cleavage of the Ge–Se bond by aqueous OH⁻ in the GeH$_{2}$(OH)-SeGeH$_{3}$ cluster model of GeSe, 3 further explicit waters, etchant at 1 mol/L, direct path with no adduct
functional: LC-ωPBE-D3(BJ)/SMD//B3LYP-D4
remark: this method missed its lab check; the change with temperature is unreliable
log10 of the Eyring rate per bond in s⁻¹ (80 °C, 1 mol/L of etchant): 4.3